Simulation summary

tetragonal B2SnTe4 in I422, #97; PET-OMat-S (machine-learned potential); wavenumber of the lowest-lying optical phonon at the Brillouin zone centre (negative if imaginary) -36.32 cm-1
CS2 in Cmce, at 1 GPa; r2SCAN+D3(BJ); wavenumber of the lowest-lying optical phonon at the Brillouin zone centre (negative if imaginary) 51.58 cm-1
tetragonal Hg3SeTe2 in I-4m2, #119; DFT-PBEsol; wavenumber of the lowest-lying optical phonon at the Brillouin zone centre (negative if imaginary) 18.75 cm-1
monoclinic FeNi5 in C2/m, #12; MACE-MPA-0 (machine-learned potential); wavenumber of the lowest-lying optical phonon at the Brillouin zone centre (negative if imaginary) 130.1 cm-1
orthorhombic Ag5Al4 in Immm, #71; PET-OMAD-S (machine-learned potential); wavenumber of the lowest-lying optical phonon at the Brillouin zone centre (negative if imaginary) 27.74 cm-1
tetragonal Cu5Sn4 in I4/mmm, #139; PET-MAD-S 1.6 (machine-learned potential); wavenumber of the lowest-lying optical phonon at the Brillouin zone centre (negative if imaginary) -73.38 cm-1
triclinic C7H9NO2S in P1, #1, P = 2 GPa; rVV10 (remark: doubtful: the cell isn't fully relaxed); wavenumber of the lowest-lying optical phonon at the Brillouin zone centre (negative if imaginary) 47.45 cm-1
monoclinic BaFeLaO6Ta in Cm, #8; SevenNet-0 (machine-learned potential); wavenumber of the lowest-lying optical phonon at the Brillouin zone centre (negative if imaginary) -60.93 cm-1